At the LDA level, zb-Ga0.75Sc0.25N:In with In on 2.08% of cation sites (stress-free, one quasi-random Ga35Sc12InN48 cell) (remark: not checked against measurements) shows a lattice constant a of 4.554 Å.

At the ωB97M-V/SMD//B3LYP-D4 level, Si–N bond cleavage in the silicon nitride cluster model Si(OH)3-NHSiH3 by HF with acetic acid in aqueous solution (3 further explicit waters, etchant at 1 mol/L, its parts already together, associative path) (remark: this method missed its lab check) shows an electronic energy of the reactant complex relative to the separated reactants of -44.7 kJ/mol, an electronic energy of the first transition state relative to the separated reactants (Si-F forms) of -30.1 kJ/mol, an electronic energy of the intermediate relative to the separated reactants (adduct) of -90.0 kJ/mol, an electronic energy of the second transition state relative to the separated reactants (Si-N breaks) of -81.2 kJ/mol and an electronic energy of the product complex relative to the separated reactants of -113.0 kJ/mol.

According to a collision-limit estimate on r2SCAN-D4//PBE0-D3(BJ), the gas-phase reaction TiF4(NCMe) → TiF4 + MeCN (NCMe: acetonitrile) (remark: not checked against measurements) has a log10 of an upper bound on the high-pressure rate constant in s⁻¹ (200 °C) of 11.3, a log10 of an upper bound on the high-pressure rate constant in s⁻¹ (300 °C) of 12.3 and a log10 of an upper bound on the high-pressure rate constant in s⁻¹ (400 °C) of 13.0.

At the HSE06 level, a K-on-W substitution in 2H-WS2 (remark: not converged with the cell's size; a lower state may be missing) shows a transition level above valence band (-1/-2) of 0.80 eV and a transition level below conduction band (-1/-2) of 0.79 eV.